DFT results

r2SCAN+rVV10 gives wurtzite-type AlN with lutetium substituted on 33.3% of the cation sites (film orientation (0001), biaxial strain +1%, one Al32Lu16N48 SQS, switching path: uniform, via layered hexagonal) (remark: not checked against measurements) a switching barrier of 256.8 meV per formula unit, an energy of the reversed state relative to the start, with the dopants left in place of 1.7 meV per formula unit and a spontaneous polarization (half the charge switched along c) of 103.0 μC/cm². B2GP-PLYP-D3(BJ)//ωB97X-D3(BJ) gives gaseous IrO2Br2 (name: dibromodioxoiridium) (remark: not checked against measurements; the double hybrid and the other functionals disagree; spin-contaminated) a vertical ionization energy of 8.69 eV.